Compound; Symmetry; System; Theory; net μ_spin per cell [μ_B]; Maximum local spin moment [μ_B]
Cs3RhF6; R-3; neutral cesium vacancy (site 1 of 2), 30-atom cell; DFT (PBEsol); 1; 0.254